Q: What does r2SCAN+rVV10 give for GaNa$_{6}$Ge$_{2}$ (R$\bar{3}$m, No. 166)?
A: The theoretical density is 2.62 g/cm^3, the energy relative to the most stable decomposition products is 22 meV atom⁻¹, the cohesive energy is 2.14 eV atom⁻¹ and the DOS(E$_{F}$) is 0.22 per eV per atom.

Experiment gives ZrO2 (P21/c) a density of 5.7 g/cm³ (monoclinic, given as specific gravity) and a cohesive energy of 7.63 eV per atom (monoclinic, atomization enthalpy at 298 K, thermochemical cycle).
Task: estimate the r2SCAN result for monoclinic zirconium oxide (P2$_{1}$/c, No. 14).
Answer: theoretical density 5.78 g/cm^3, energy relative to the most stable decomposition products -364 meV atom⁻¹ and cohesive energy 7.53 eV atom⁻¹

Q: What does r2SCAN give for YLi$_{4}$As$_{2}$ (R$\bar{3}$m, No. 166)?
A: The theoretical density is 3.74 g/cm^3, the energy relative to the most stable decomposition products is 32 meV atom⁻¹, the cohesive energy is 3.27 eV atom⁻¹ and the DOS(E$_{F}$) is 0.24 per eV per atom.

Q: What does r2SCAN give for NbHf$_{5}$N$_{6}$ (C2/m, No. 12)?
A: The theoretical density is 12.89 g/cm^3, the energy relative to the most stable decomposition products is 43 meV atom⁻¹, the cohesive energy is 7.36 eV atom⁻¹ and the DOS(E$_{F}$) is 0.26 per eV per atom.

Q: What does r2SCAN give for Ni$_{6}$WNb (P4/mmm, No. 123)?
A: The theoretical density is 11.06 g/cm^3, the energy relative to the most stable decomposition products is 19 meV atom⁻¹, the cohesive energy is 5.43 eV atom⁻¹ and the DOS(E$_{F}$) is 0.48 per eV per atom.

Q: What does PBEsol give for GaCoHf$_{4}$ (P4/mcc, No. 124)?
A: The theoretical density is 12.74 g/cm^3, the energy relative to the most stable decomposition products is 24 meV atom⁻¹ and the DOS(E$_{F}$) is 1.34 per eV per atom.

Task: estimate the r2SCAN+rVV10 result for Au$_{4}$Ca$_{3}$ (R$\bar{3}$, No. 148).
Answer: theoretical density 9.49 g/cm^3, energy relative to the most stable decomposition products 4 meV atom⁻¹, cohesive energy 3.91 eV atom⁻¹ and DOS(E$_{F}$) 0.38 per eV per atom

Task: estimate the r2SCAN result for AlPtLu (Pnma, No. 62).
Answer: theoretical density 11.75 g/cm^3, energy relative to the most stable decomposition products -84 meV atom⁻¹, cohesive energy 5.79 eV atom⁻¹ and DOS(E$_{F}$) 0.39 per eV per atom

Q: What does r2SCAN give for IrMg$_{3}$La (P2$_{1}$/m, No. 11)?
A: The theoretical density is 5.75 g/cm^3, the energy relative to the most stable decomposition products is 38 meV atom⁻¹, the cohesive energy is 3.61 eV atom⁻¹ and the DOS(E$_{F}$) is 0.50 per eV per atom.

Q: What does r2SCAN+U give for AlCoLiF$_{6}$ (P4$_{2}$nm, No. 102)?
A: The theoretical density is 3.71 g/cm^3 and the energy relative to the most stable decomposition products is -2 meV atom⁻¹.

In the lab, Bi2Te3 (R-3m) shows a density of 7.7 g/cm³ (tetradymite) and a cohesive energy of 2.34 eV per atom (heats of formation).
Q: What does r2SCAN+rVV10 give for rhombohedral Bi2Te3 (R-3m)?
A: The theoretical density is 7.49 g/cm^3, the energy relative to the most stable decomposition products is -60 meV atom⁻¹ and the cohesive energy is 2.76 eV atom⁻¹.

Task: estimate the r2SCAN result for ThNiAg (Cmcm).
Answer: theoretical density 10.83 g/cm^3, energy relative to the most stable decomposition products -26 meV atom⁻¹, cohesive energy 4.82 eV atom⁻¹ and DOS(E$_{F}$) 0.58 per eV per atom

Task: estimate the r2SCAN result for Mg6TlIn3 (P21/m).
Answer: theoretical density 5.09 g/cm^3, energy relative to the most stable decomposition products 19 meV atom⁻¹, cohesive energy 2.05 eV atom⁻¹ and DOS(E$_{F}$) 0.37 per eV per atom

Measurements on LaAlO3 (R-3c) find a density of 6.532 g/cm³ (perovskite, from unit-cell volume).
Q: What does r2SCAN give for rhombohedral lanthanum aluminum oxide (R$\bar{3}$c, No. 167)?
A: The theoretical density is 6.51 g/cm^3, the energy relative to the most stable decomposition products is -69 meV atom⁻¹ and the cohesive energy is 6.83 eV atom⁻¹.

Task: estimate the r2SCAN+rVV10 result for In$_{3}$Sc$_{7}$ (Cmmm, No. 65).
Answer: theoretical density 4.78 g/cm^3, energy relative to the most stable decomposition products 63 meV atom⁻¹, cohesive energy 4.13 eV atom⁻¹ and DOS(E$_{F}$) 0.63 per eV per atom

Task: estimate the r2SCAN+rVV10 result for HgCdTeS (R3m).
Answer: theoretical density 6.60 g/cm^3, energy relative to the most stable decomposition products 85 meV atom⁻¹, cohesive energy 2.30 eV atom⁻¹ and DOS(E$_{F}$) 0.01 per eV per atom

Task: estimate the r2SCAN result for AgCaSi$_{2}$ (Cmcm, No. 63).
Answer: theoretical density 4.28 g/cm^3, energy relative to the most stable decomposition products 131 meV atom⁻¹, cohesive energy 3.83 eV atom⁻¹ and DOS(E$_{F}$) 0.30 per eV per atom

In experiments on AgInS2 (I-42d), the density is 4.97 g/cm³ (chalcopyrite).
Q: What does r2SCAN+rVV10 give for tetragonal AIS?
A: The theoretical density is 4.91 g/cm^3, the energy relative to the most stable decomposition products is -10 meV atom⁻¹ and the cohesive energy is 3.55 eV atom⁻¹.

Q: What does r2SCAN+rVV10 give for Zr$_{4}$AsTe$_{5}$ (P3m1, No. 156)?
A: The theoretical density is 6.56 g/cm^3, the energy relative to the most stable decomposition products is 45 meV atom⁻¹, the cohesive energy is 5.04 eV atom⁻¹ and the DOS(E$_{F}$) is 0.40 per eV per atom.

Q: What does r2SCAN+rVV10 give for ordered Mg$_{0.25}$Zn$_{0.75}$S (I$\bar{4}$2m, No. 121)?
A: The theoretical density is 3.60 g/cm^3, the energy relative to the most stable decomposition products is 24 meV atom⁻¹ and the cohesive energy is 3.52 eV atom⁻¹.

Q: What does r2SCAN+rVV10 give for ZnSiAsP (Cc, No. 9)?
A: The theoretical density is 4.15 g/cm^3, the energy relative to the most stable decomposition products is 3 meV atom⁻¹ and the cohesive energy is 3.60 eV atom⁻¹.

Experimentally, Nb2O5 (monoclinic) has a density of 4.6 g/cm³. Experimentally, Nb2O5 (phase not stated) has a cohesive energy of 6.85 eV per atom (atomization enthalpy at 298 K, from measured heats, thermochemical cycle).
Task: estimate the r2SCAN result for Nb$_{2}$O$_{5}$ (niobia) (C2, No. 5).
Answer: theoretical density 5.55 g/cm^3, energy relative to the most stable decomposition products 354 meV atom⁻¹ and cohesive energy 6.40 eV atom⁻¹

Experimentally, KGe (cubic, P-43n) has a density of 2.78 g/cm³.
Task: estimate the r2SCAN result for KGe (potassium germanide) (I4$_{1}$/acd, No. 142).
Answer: theoretical density 2.97 g/cm^3, energy relative to the most stable decomposition products 10 meV atom⁻¹ and cohesive energy 2.64 eV atom⁻¹

Q: What does r2SCAN give for CuNiCoGe$_{2}$ (Pmma, No. 51)?
A: The theoretical density is 8.52 g/cm^3, the energy relative to the most stable decomposition products is 24 meV atom⁻¹, the cohesive energy is 4.33 eV atom⁻¹ and the DOS(E$_{F}$) is 0.41 per eV per atom.